First-principles data

At the DFT-PBE level, a (110)-oriented surface of bcc chromium (film thickness 6.0 Å) (remark: doubtful) shows a DOS within ~0.2 eV of EF of 1.219 states/eV per atom.

According to DFT-PBEsol, a (112̄0)-oriented surface of IrRu (P6̄m2, #187) (film thickness 4.1 Å) has a ⟨dNN⟩ of 2.470 Å, a separation of the film's two opposite outermost atomic planes of 2.480 Å and a minimum atomic pair distance r_min of 2.437 Å.

At the revPBE+D3(BJ) level, a sheet of In₆Te₂Se₃S (Cm, #8) (1L nanosheet) shows an IP of 5.71 eV.

At the PW91 level, silica (SiO₂) (P1, #1) shows a calculated largest energy gap near the Fermi level of 5.662 eV and a calculated HOMO-LUMO gap of 5.662 eV. As measured, SiO2 (amorphous, fused silica) has a band gap of 9.0 eV (298 K).